Calculated properties

Zr3Pd2Zn7 (C2/m) by optB88-vdW -> density of states within about 0.4 eV of the Fermi level 0.834 states/eV per atom
UBiTe (P4/nmm) by r2SCAN -> density of states within about 0.4 eV of the Fermi level 0.917 states/eV per atom, spin polarisation near the Fermi level 84.02 %, largest spin moment on one atom 2.752 μB
Pd6AuAg (P4/mmm) by r2SCAN+SOC -> density of states within about 0.4 eV of the Fermi level 1.098 states/eV per atom
Sc3Ni7P4 (C2/m), V(Ni)^× defect (site 1 of 4), cell size N_atoms = 28 by HSEsol -> density of states within about 0.4 eV of the Fermi level 0.404 states/eV per atom
Ru2NiCuAl2 (P4mm) by HSE06 -> density of states within about 0.4 eV of the Fermi level 0.616 states/eV per atom
HfZr2NbN4 (P2/m), Cl substituting for N (next to 2 Hf, 1 Nb and 3 Zr), 1 in 16 by r2SCAN -> density of states within about 0.4 eV of the Fermi level 0.314 states/eV per atom
Si6C (R3m), S(C) defect (site 1 of 2), substituted fraction x = 1/8 by PBEsol -> density of states within about 0.4 eV of the Fermi level 0.086 states/eV per atom
PdNi4In (F-43m) by r2SCAN+SOC -> density of states within about 0.4 eV of the Fermi level 1.061 states/eV per atom